First-principles data

Q: What does r²SCAN give for trigonal Ba3CrNp2O9 (P-3m1)?
A: The formation enthalpy is -3.19 eV/atom.

Q: What does r²SCAN give for monoclinic Na2Pt3O8 (C2/m)?
A: The onset of opposite-spin states below the top of the valence band is 0.22 eV and the conduction band edge splitting ΔEc between spin channels is 1.79 eV.